Calculated properties

- B2 Mn6 Si1 (space group Immm), neutral V_Si (10-fold site), 36-site supercell: r2SCAN+rVV10 density of states within about 0.4 eV of the Fermi level 0.706 states/eV per atom, spin polarisation near the Fermi level 21.45 %, net spin moment of the cell 41.84 μB, largest spin moment on one atom 2.335 μB
- MoVSe2Te2 (space group Pm), sheet, 1 layer: r²SCAN (remark: doubtful: it includes the strain energy of another functional's geometry) formation energy -0.50 eV/atom